r²SCAN gives In2O3 in the Ia-3 structure with 2.08% substitution of O by Se (9.5×10²⁰ cm⁻³) (periodic neutral impurities, r2SCAN lattice of the undoped host, spin-orbit coupling neglected) (remark: not checked against measurements) a no. of free carriers per dopant (host conduction or valence band) of 0.00.
LAK on r²SCAN geometries predicts that cubic BN (F-43m) containing 2.7×10²¹ cm⁻³ substitutional Si on N sites (3.12% site fraction) (periodic dopant array, charge state q = 0, cell fixed to the undoped r2SCAN lattice, local symmetry 3m, no SOC) (remark: not checked against measurements; another form is close in energy, and other methods may prefer it; one dopant per cell can't show mixed charge states) has a no. of free carriers per dopant (host conduction or valence band) of 0.00.
HSE06 on r²SCAN geometries predicts that BP (F-43m) with 6.25% of the P atoms replaced by O (2.7×10²¹ cm⁻³) (periodic dopant array, charge state q = 0, cell fixed to the undoped r2SCAN lattice, local symmetry 3m, no SOC) (remark: not checked against measurements; one dopant per cell can't show mixed charge states) has a no. of free carriers per dopant (host conduction or valence band) of 0.00.
LAK on r²SCAN geometries gives F-43m 3C-SiC with 1.56% Ti occupancy of the Si site (7.6×10²⁰ cm⁻³) (periodic neutral impurities, r2SCAN lattice of the undoped host, spin-orbit coupling neglected) (remark: not checked against measurements) a no. of free carriers per dopant (host conduction or valence band) of 0.00.
r²SCAN gives heavily doped InP (F-43m) with 1.56% substitution of P by Sb ([Sb] = 3.1×10²⁰ cm⁻³) (ordered neutral dopants, r2SCAN+rVV10 lattice parameters of the pristine host, spin-orbit coupling neglected) (remark: not checked against measurements) a no. of free carriers per dopant (host conduction or valence band) of 0.00.
TASK on r²SCAN geometries predicts that InAs (F-43m) with Sc on 3.12% of the In sites (5.6×10²⁰ cm⁻³) (periodic array of neutral dopants, at the undoped r2SCAN+rVV10 lattice, no spin-orbit coupling) (remark: not checked against measurements) has a no. of free carriers per dopant (host conduction or valence band) of 0.00.
TASK on r²SCAN geometries predicts that MgZnO2(Pmc21):Sn_Zn 12.5%, 2.6×10²¹ cm⁻³ (neutral dopants arranged periodically in an ordered alloy, fixed undoped r2SCAN cell, without spin-orbit interaction) (remark: not checked against measurements; the host is distorted throughout the cell; one dopant per cell can't show mixed charge states) has a no. of free carriers per dopant (host conduction or valence band) of 0.00.
HSE06 on r²SCAN geometries predicts that cubic BN (F-43m) containing 1.3×10²¹ cm⁻³ substitutional C on N sites (1.56% site fraction) (periodic dopant array, charge state q = 0, cell fixed to the undoped r2SCAN lattice, local symmetry 3m, no SOC) (remark: not checked against measurements; another form is close in energy, and other methods may prefer it; one dopant per cell can't show mixed charge states) has a no. of free carriers per dopant (host conduction or valence band) of 0.00.
r²SCAN predicts that InGaZnO4 (R3m) with Se on 11.1% of the Ga sites (1.4×10²¹ cm⁻³) (crystal with Ga and Zn in separate layers, periodic array of neutral dopants, at the undoped r2SCAN lattice, site symmetry m, no spin-orbit coupling) (remark: not checked against measurements; another form is close in energy, and other methods may prefer it; one dopant per cell can't show mixed charge states) has a no. of free carriers per dopant (host conduction or valence band) of 0.00.
TASK on r²SCAN geometries predicts that GaP (F-43m) with B on 3.12% of the Ga sites (7.7×10²⁰ cm⁻³) (periodic array of neutral dopants, at the undoped r2SCAN lattice, no spin-orbit coupling) (remark: not checked against measurements) has a no. of free carriers per dopant (host conduction or valence band) of 0.00.
TASK on r²SCAN geometries gives In2O3 in the Ia-3 structure with 1.56% substitution of In by La (4.8×10²⁰ cm⁻³) (neutral dopants periodically arranged on sites of symmetry 2 with 6-fold oxygen coordination, undoped lattice constants from r2SCAN, SOC omitted) (remark: not checked against measurements; another form is close in energy, and other methods may prefer it) a no. of free carriers per dopant (host conduction or valence band) of 0.00.
LAK on r²SCAN geometries gives InP (F-43m) with 6.25% of the In atoms replaced by Al (1.2×10²¹ cm⁻³) (ordered neutral dopants, r2SCAN+rVV10 lattice parameters of the pristine host, spin-orbit coupling neglected) (remark: not checked against measurements) a no. of free carriers per dopant (host conduction or valence band) of 0.00.